1. wurtzite-phase AlN(0001) layer between two platinum (111) contacts held at the same potential, 8 cation planes thick, fcc Pt strained to fit the film, abrupt single-domain model, with 1 N added for each outermost cation at its top interface, polarized toward the top interface: TASK on r²SCAN+rVV10 geometries (remark: the same calculation in HSE06 missed its lab check; an electrode reconstructed) electron SBH at the interface on the tail side of the polarization vector 4.33 eV, Schottky barrier for electrons ΦBn (P toward the contact) 3.11 eV, depth of the valence-band maximum below the electrode Fermi level (P away from the interface) 1.65 eV, p-type Schottky barrier with polarisation pointing towards the interface 2.86 eV
2. shorted FeCAP made of (001)-oriented Pca21 Hf0.5Zr0.5O2 and (100)-oriented, oxygen-terminated RuO2 electrodes, 8 cation planes thick, ordered alloy, rutile RuO2 strained to fit the film, abrupt single-domain model, polarization counted from cubic fluorite, with 1/2 H added for each outermost cation at its top interface, polarized away from the top interface: RPBE on r²SCAN+rVV10 geometries (remark: the same calculation in HSE06 missed its lab check; sensitive to spin) electron SBH at the interface on the tail side of the polarization vector 2.78 eV, Schottky barrier for electrons ΦBn (P toward the contact) 1.77 eV, depth of the valence-band maximum below the electrode Fermi level (P away from the interface) 1.36 eV, p-type Schottky barrier with polarisation pointing towards the interface 2.37 eV
3. wurtzite-phase Al0.67Sc0.33N(0001) layer between two molybdenum (110) contacts held at the same potential, 8 cation planes thick, ordered alloy with zigzag chains of the rarer cation, bcc Mo strained to fit the film, abrupt single-domain model, with 1/3 N removed and 1/3 O added for each outermost cation at its top interface, polarized away from the top interface: RPBE on r²SCAN+rVV10 geometries (remark: the same calculation in HSE06 missed its lab check) electron SBH at the interface on the tail side of the polarization vector 0.93 eV, Schottky barrier for electrons ΦBn (P toward the contact) 1.27 eV, depth of the valence-band maximum below the electrode Fermi level (P away from the interface) 2.10 eV, p-type Schottky barrier with polarisation pointing towards the interface 1.75 eV
4. a shorted capacitor of polar (Pca21) ZrO2 (111) between Ru(0001) electrodes, 6 cation planes thick, hcp Ru strained to fit the film, abrupt single-domain model, polarization counted from cubic fluorite, with 1/2 O added and 1/2 H added for each outermost cation at its top interface, polarized away from the top interface: PBEsol on r²SCAN+rVV10 geometries (remark: the same calculation in HSE06 missed its lab check) electron SBH at the interface on the tail side of the polarization vector 1.67 eV, Schottky barrier for electrons ΦBn (P toward the contact) 1.63 eV, depth of the valence-band maximum below the electrode Fermi level (P away from the interface) 2.15 eV, p-type Schottky barrier with polarisation pointing towards the interface 2.19 eV
5. shorted FeCAP made of (001)-oriented Pca21 Hf0.5Zr0.5O2 and (111)-oriented, titanium-terminated TiN electrodes, 8 cation planes thick, ordered alloy, rock-salt TiN strained to fit the film, abrupt single-domain model, polarization counted from cubic fluorite, with Ta in place of all the outermost cations and 1/2 O added for each outermost cation at its top interface, polarized toward the top interface: TASK on r²SCAN+rVV10 geometries (remark: the same calculation in HSE06 missed its lab check) electron SBH at the interface on the tail side of the polarization vector 1.19 eV, Schottky barrier for electrons ΦBn (P toward the contact) 1.48 eV, depth of the valence-band maximum below the electrode Fermi level (P away from the interface) 4.16 eV, p-type Schottky barrier with polarisation pointing towards the interface 3.86 eV
6. Ru/o-HfO2/Ru stack in short circuit ((111)-oriented Pca2_1 film, (0001)-oriented metal), thickness 10 cation layers, hcp-Ru strained to the film's in-plane lattice, single domain, abrupt interfaces, cubic fluorite as the polarization reference: HSE06 band edges on the r²SCAN+rVV10 line-up (remark: this method missed its lab check) electron SBH at the interface on the tail side of the polarization vector 2.48 eV, Schottky barrier for electrons ΦBn (P toward the contact) 2.79 eV, depth of the valence-band maximum below the electrode Fermi level (P away from the interface) 3.63 eV, p-type Schottky barrier with polarisation pointing towards the interface 3.33 eV
7. Ir(111)/Pca2_1-Hf0.5Zr0.5O2(111)/Ir(111) junction in short circuit, 6 cation planes thick, ordered alloy, fcc Ir strained to fit the film, abrupt single-domain model, polarization counted from cubic fluorite, with 1/2 O removed for each outermost cation at its top interface, polarized toward the top interface: HSE06 band edges on the r²SCAN+rVV10 line-up (remark: this method missed its lab check) electron SBH at the interface on the tail side of the polarization vector 2.49 eV, Schottky barrier for electrons ΦBn (P toward the contact) 2.39 eV, depth of the valence-band maximum below the electrode Fermi level (P away from the interface) 3.24 eV, p-type Schottky barrier with polarisation pointing towards the interface 3.34 eV
8. a shorted capacitor of polar (Pca21) Hf0.5Zr0.5O2 (001) on Ti-ended TiN(111) and under Ta-ended TaN(111), 8 cation planes thick, ordered alloy, rock-salt TiN and rock-salt TaN strained to fit the film, abrupt single-domain model, polarization counted from cubic fluorite, polarized away from the top interface: r²SCAN+rVV10 (remark: the same calculation in HSE06 missed its lab check; an electrode reconstructed; the film became distorted at an interface) electron SBH at the interface on the tail side of the polarization vector 1.00 eV, Schottky barrier for electrons ΦBn (P toward the contact) 0.35 eV, depth of the valence-band maximum below the electrode Fermi level (P away from the interface) 3.57 eV, p-type Schottky barrier with polarisation pointing towards the interface 4.23 eV
9. a shorted capacitor of polar (Pca21) Hf0.5Zr0.5O2 (001) on Ti-ended TiN(111) and under Ir(111), 8 cation planes thick, ordered alloy, rock-salt TiN and fcc Ir strained to fit the film, abrupt single-domain model, polarization counted from cubic fluorite, polarized away from the top interface: TASK on r²SCAN+rVV10 geometries (remark: the same calculation in HSE06 missed its lab check; the top electrode is strained by up to 6.9%; the film became distorted at an interface) electron SBH at the interface on the tail side of the polarization vector 2.46 eV, Schottky barrier for electrons ΦBn (P toward the contact) 0.64 eV, depth of the valence-band maximum below the electrode Fermi level (P away from the interface) 2.83 eV, p-type Schottky barrier with polarisation pointing towards the interface 4.64 eV
10. a shorted capacitor of polar (Pca21) Hf0.5Zr0.5O2 (001) between Ta-ended TaN(111) electrodes, 8 cation planes thick, ordered alloy, rock-salt TaN strained to fit the film, abrupt single-domain model, polarization counted from cubic fluorite, with 1/2 O removed for each outermost cation at its top interface, polarized toward the top interface: PBEsol with a finer k-mesh on r²SCAN+rVV10 geometries (remark: the same calculation in HSE06 missed its lab check; an electrode reconstructed) electron SBH at the interface on the tail side of the polarization vector 0.78 eV, Schottky barrier for electrons ΦBn (P toward the contact) 0.47 eV, depth of the valence-band maximum below the electrode Fermi level (P away from the interface) 3.25 eV, p-type Schottky barrier with polarisation pointing towards the interface 3.56 eV
11. HfN(001)/Pca2_1-Hf0.5Zr0.5O2(001)/HfN(001) capacitor under short-circuit boundary conditions, ordered alloy, 8 cation layers thick, HfN (NaCl structure) strained to the film's in-plane lattice, single-domain state, abrupt interfaces, polarization zero at cubic fluorite: HSE06 band edges on the r²SCAN+rVV10 line-up (remark: this method missed its lab check; the film became distorted at an interface) electron SBH at the interface on the tail side of the polarization vector 2.39 eV, Schottky barrier for electrons ΦBn (P toward the contact) 1.40 eV, depth of the valence-band maximum below the electrode Fermi level (P away from the interface) 3.36 eV, p-type Schottky barrier with polarisation pointing towards the interface 4.35 eV